Q: What does r2SCAN, against HSE06's band edges give for interstitial P in BeCN2 (space group I-4m2)?
A: The donor ionization energy ΔED from the conduction band edge is 2.72 eV, the acceptor energy level EA measured from the top of the valence band is 2.29 eV and the depth ΔE of the deepest defect level from the closer of Ec and Ev is 2.29 eV.

Q: What does r2SCAN, of the electrons alone, at long wavelengths give for Gd2S3-type Y2O3?
A: The n is 2.096 and the birefringence magnitude is 0.059.
In experiments on Y2O3 (Ia-3), the refractive index is 1.87 (at 5000 nm).

Q: What does DFT (r2SCAN) give for a neutral Ge vacancy in Ti4GeSi3 (space group #11)?
A: The neutral vacancy formation energy E_f for the highest-electronegativity element is 2.54 eV and the change in net magnetic moment per vacancy is 1.2 μB.

Q: What does DFT (r2SCAN) give for Co16Si15As (space group #225)?
A: The density is 6.97 g/cc, the E_hull (compound itself excluded from the hull) is 194 meV atom⁻¹, the cohesive energy is 4.91 eV/atom and the DOS at the Fermi level is 0.25 per eV per atom.

Q: What does DFT (r2SCAN) give for La3GaC (space group #221)?
A: The bulk modulus K is 58 GPa.

Task: estimate the r2SCAN+rVV10 result for NiIn2Se4 (space group #164).
Answer: largest atom-resolved magnetic moment 1.36 μB, volume magnetization μ0M 0.00 T and energy of the lowest non-ferromagnetic order relative to the ferromagnetic state -59 meV per magnetic atom

Task: estimate the DFT (r2SCAN) result for Fe2Mo3O12 (space group #60).
Answer: density 3.51 g/cc, E_hull (compound itself excluded from the hull) -4 meV atom⁻¹ and cohesive energy 5.51 eV/atom

Q: What does hybrid DFT (HSE06) give for SbB3O6 (space group #5)?
A: The calculated direct band gap is 5.79 eV, the calculated band gap with SOC is 5.37 eV, the density is 3.66 g/cc and the E_hull (compound itself excluded from the hull) is -25 meV atom⁻¹.

Q: What does DFT (r2SCAN) give for PdAlO2 (space group #166)?
A: The volume is 10 Å^3/atom.

Task: estimate the r2SCAN+U result for Mo2O4(PO4) (space group P212121).
Answer: calculated energy gap 0.0 eV

Task: estimate the DFT (r2SCAN) result for WMo3 (space group #225).
Answer: density 12.47 g/cc, E_hull (compound itself excluded from the hull) 1 meV atom⁻¹, cohesive energy 6.22 eV/atom and DOS at the Fermi level 0.53 per eV per atom

Task: estimate the DFT-PBEsol result for perovskite SrIrO3 (space group #62).
Answer: ΔEf -1.7 eV/atom